* amorphous In-Ga-Zn-O (In:Ga:Zn = 2:1:3), Zn atom (bonded to 5 O; 2.53 Å from the defect) at interstitial H (charge -1; as a hydroxyl; nearest metals In at 2.3 Å, In at 2.5 Å, Zn at 2.5 Å, Zn at 2.6 Å and Zn at 2.7 Å): HSE06 on r2SCAN geometries (remark: such values missed their lab check; a learned potential made the glass; metals trap two of the electrons, and in HSE06 such forms are almost never as stable as charge +1) C_Q(⁶⁷Zn) 12.4 MHz
* a-InGaZnO4 (cooling rate 270 K/ps), Zn atom (with a share of the trapped electrons; neighbours O at 1.90, 1.96 and 2.00 Å; nearest metal Ga at 2.53 Å; 1.83 Å from the defect) at an O vacancy with one H 2.1 Å away (charge -1; as H on metal; the missing O was bonded to 1 Ga and 3 Zn; the metals nearest to the vacant site are Ga at 1.7 Å, Zn at 1.8 Å, Zn at 2.0 Å, Zn at 2.6 Å and Zn at 2.7 Å): LAK on r2SCAN geometries (remark: such values missed their lab check; a learned potential made the glass; it may ionize in a larger cell; metals trap two of the electrons, and in HSE06 such forms are almost never as stable as charge +1; includes a lasting rearrangement of the glass) C_Q(⁶⁷Zn) 21.8 MHz, electric field gradient asymmetry parameter 0.74
* amorphous In-Ga-Zn-O (In:Ga:Zn = 2:1:1), Zn atom (bonded to 4 O; 2.26 Å from the defect) at interstitial H (charge -1; as a hydroxyl; nearest metals Ga at 2.2 Å, Zn at 2.3 Å, In at 2.4 Å, In at 3.0 Å and In at 3.0 Å): r2SCAN meta-GGA (remark: such values missed their lab check; a learned potential made the glass; it may ionize in a larger cell; metals trap two of the electrons, and in HSE06 such forms are almost never as stable as charge +1) C_Q(⁶⁷Zn) 17.2 MHz, electric field gradient asymmetry parameter 0.57
* amorphous In-Ga-Zn-O (In:Ga:Zn = 1:1:2), Zn atom (bonded to 5 O; 3.86 Å from the defect) at an O vacancy with one H 2.2 Å away (charge -1; as H on metal; the missing O was bonded to 2 Ga and 1 Zn; the metals nearest to the vacant site are Ga at 1.6 Å, Zn at 1.7 Å, Ga at 2.7 Å, Zn at 3.1 Å and Zn at 3.2 Å): LAK on r2SCAN geometries (remark: such values missed their lab check; a learned potential made the glass; metals trap two of the electrons, and in HSE06 such forms are almost never as stable as charge +1; includes a lasting rearrangement of the glass) C_Q(⁶⁷Zn) 21.2 MHz
* a-InZnO (In:Zn = 1:5), Zn atom (bonded to 4 O; 3.90 Å from the defect) at an O vacancy holding one H (charge +1; as H on metal; the missing O was bonded to 4 Zn; nearest metals Zn at 1.9 Å, Zn at 2.0 Å, Zn at 2.1 Å, Zn at 2.1 Å and Zn at 3.5 Å): HSE06 on r2SCAN geometries (remark: such values missed their lab check; a learned potential made the glass) C_Q(⁶⁷Zn) -24.9 MHz
* a-GaZnO (Ga:Zn = 1:5), Zn atom (bonded to 4 O; 3.81 Å from the defect) at an O vacancy holding one H (charge -1; as H on metal; the missing O was bonded to 4 Zn; nearest metals Zn at 1.6 Å, Zn at 1.7 Å, Zn at 1.7 Å, Zn at 2.2 Å and Zn at 3.5 Å): LAK on r2SCAN geometries (remark: such values missed their lab check; a learned potential made the glass; metals trap two of the electrons, and in HSE06 such forms are almost never as stable as charge +1) C_Q(⁶⁷Zn) -33.3 MHz
* a-InZnO (In:Zn = 1:2), Zn atom (bonded to 4 O; 3.55 Å from the defect) at two interstitial H from a split H2 (charge 0; as one H on metal and a hydroxyl; the metals nearest to either H are Zn at 1.6 Å, Zn at 2.4 Å, Zn at 2.4 Å, Zn at 2.5 Å and In at 2.6 Å): LAK on r2SCAN geometries (remark: such values missed their lab check; a learned potential made the glass) C_Q(⁶⁷Zn) 42.3 MHz
* a-GaZnO (Ga:Zn = 1:2), Zn atom (bonded to 4 O at 1.93 to 1.99 Å), defect-free, quenched sample 3: r2SCAN with semicore states (remark: such values missed their lab check; a learned potential made the glass) C_Q(⁶⁷Zn) -16.2 MHz
* amorphous In-Ga-Zn-O (In:Ga:Zn = 4:1:1), Zn atom (bonded to 4 O; 2.96 Å from the defect) at an O vacancy (charge +2; the missing O was bonded to 2 In and 1 Ga; nearest metals Ga at 2.2 Å, In at 2.3 Å, In at 2.4 Å, Zn at 3.0 Å and In at 3.0 Å): r2SCAN meta-GGA (remark: such values missed their lab check; a learned potential made the glass; includes a lasting rearrangement of the glass) C_Q(⁶⁷Zn) 27.9 MHz, electric field gradient asymmetry parameter 0.81
* a-InZnO (In:Zn = 2:1), Zn atom (bonded to 4 O; 3.32 Å from the defect) at an O vacancy holding one H (charge -1; as H on metal; the missing O was bonded to 3 In; nearest metals In at 1.7 Å, In at 1.9 Å, In at 2.2 Å, In at 3.3 Å and In at 3.7 Å): HSE06 on r2SCAN geometries (remark: such values missed their lab check; a learned potential made the glass; it may ionize in a larger cell; metals trap two of the electrons, and in HSE06 such forms are almost never as stable as charge +1) C_Q(⁶⁷Zn) 20.7 MHz
* a-GaZnO (Ga:Zn = 1:1), Zn atom (with a share of the trapped electrons; neighbours O at 1.90 and 2.09 Å; nearest metal Zn at 2.62 Å; 1.56 Å from the defect) at an O vacancy (charge 0; the missing O was bonded to 1 Ga and 3 Zn; nearest metals Zn at 1.6 Å, Zn at 1.6 Å, Zn at 1.9 Å, Ga at 2.2 Å and Ga at 3.2 Å): LAK on r2SCAN geometries (remark: such values missed their lab check; a learned potential made the glass) C_Q(⁶⁷Zn) 36.7 MHz, electric field gradient asymmetry parameter 0.80
* amorphous In-Ga-Zn-O (In:Ga:Zn = 1:4:1), Zn atom (bonded to 4 O; 3.89 Å from the defect) at an O vacancy (charge +2; the missing O was bonded to 2 Ga and 1 Zn; nearest metals Ga at 2.3 Å, Zn at 2.4 Å, Ga at 2.6 Å, Ga at 3.5 Å and Ga at 3.6 Å): LAK on r2SCAN geometries (remark: such values missed their lab check; a learned potential made the glass) C_Q(⁶⁷Zn) -29.0 MHz
* amorphous In-Ga-Zn-O (In:Ga:Zn = 5:1:6), Zn atom (with a share of the trapped electrons; neighbours O at 1.94, 1.95 and 2.03 Å; nearest metal In at 2.50 Å; 3.86 Å from the defect) at an O vacancy holding one H (charge -1; as H on metal; the missing O was bonded to 3 In and 1 Zn; nearest metals Zn at 1.7 Å, In at 1.9 Å, In at 2.7 Å, Zn at 3.1 Å and In at 3.2 Å): r2SCAN meta-GGA (remark: such values missed their lab check; a learned potential made the glass; metals trap two of the electrons, and in HSE06 such forms are almost never as stable as charge +1) C_Q(⁶⁷Zn) 10.0 MHz, electric field gradient asymmetry parameter 0.89
* amorphous In-Ga-Zn-O (In:Ga:Zn = 2:2:1), Zn atom (bonded to 4 O; 2.98 Å from the defect) at interstitial H (charge +1; as a hydroxyl; nearest metals In at 2.7 Å, Zn at 2.9 Å, In at 3.0 Å, Zn at 3.0 Å and In at 3.0 Å): HSE06 on r2SCAN geometries (remark: such values missed their lab check; a learned potential made the glass; includes a lasting rearrangement of the glass; the sign means little, as η is near 1) C_Q(⁶⁷Zn) -24.7 MHz
* a-InZnO (In:Zn = 1:3), Zn atom (bonded to 4 O; 3.67 Å from the defect) at interstitial H (charge -1; as a hydroxyl; nearest metals Zn at 2.3 Å, Zn at 2.4 Å, Zn at 2.5 Å, Zn at 2.5 Å and Zn at 2.5 Å): HSE06 on r2SCAN geometries (remark: such values missed their lab check; a learned potential made the glass; it may ionize in a larger cell; metals trap two of the electrons, and in HSE06 such forms are almost never as stable as charge +1) C_Q(⁶⁷Zn) 18.0 MHz
* amorphous Ga-Zn oxide (Ga:Zn = 2:1), Zn atom (bonded to 4 O; to 3 O without the defect; 2.91 Å from the defect) at an O vacancy holding two H (charge 0; as two H on metals; the missing O was bonded to 2 Ga and 1 Zn; nearest metals Ga at 2.0 Å, Zn at 2.0 Å, Ga at 2.3 Å, Ga at 3.2 Å and Ga at 3.2 Å): r2SCAN meta-GGA (remark: such values missed their lab check; a learned potential made the glass) C_Q(⁶⁷Zn) -8.9 MHz, electric field gradient asymmetry parameter 0.86
* amorphous In-Ga-Zn oxide (In:Ga:Zn = 2:3:1), Zn atom (bonded to 4 O at 1.91 to 1.99 Å), defect-free, quenched sample 4: LAK on r2SCAN geometries (remark: such values missed their lab check; a learned potential made the glass) C_Q(⁶⁷Zn) 5.0 MHz
* amorphous In-Ga-Zn-O (In:Ga:Zn = 2:1:2), Zn atom (bonded to 4 O; 3.67 Å from the defect) at an O vacancy (charge +2; the missing O was bonded to 1 In, 1 Ga and 2 Zn; nearest metals Ga at 2.1 Å, Zn at 2.4 Å, In at 2.6 Å, Zn at 2.8 Å and In at 3.1 Å): HSE06 on r2SCAN geometries (remark: such values missed their lab check; a learned potential made the glass; includes a lasting rearrangement of the glass) C_Q(⁶⁷Zn) 24.2 MHz
* a-InZnO (In:Zn = 1:1), Zn atom (bonded to 4 O; 3.44 Å from the defect) at an O vacancy holding one H (charge -1; as H on metal; the missing O was bonded to 3 In; nearest metals In at 2.1 Å, In at 2.2 Å, In at 2.3 Å, Zn at 3.1 Å and Zn at 3.2 Å): HSE06 on r2SCAN geometries (remark: such values missed their lab check; a learned potential made the glass; it may ionize in a larger cell; metals trap two of the electrons, and in HSE06 such forms are almost never as stable as charge +1) C_Q(⁶⁷Zn) 35.8 MHz
* amorphous In-Ga-Zn-O (In:Ga:Zn = 1:1:4), Zn atom (bonded to 5 O and 1 H; to 5 O without the defect; 1.78 Å from the defect) at interstitial H (charge -1; as H on metal; nearest metals Zn at 1.6 Å, Zn at 1.8 Å, Zn at 2.7 Å, Zn at 3.0 Å and Ga at 3.1 Å): HSE06 on r2SCAN geometries (remark: such values missed their lab check; a learned potential made the glass; usually not the lowest form at this charge) C_Q(⁶⁷Zn) 22.0 MHz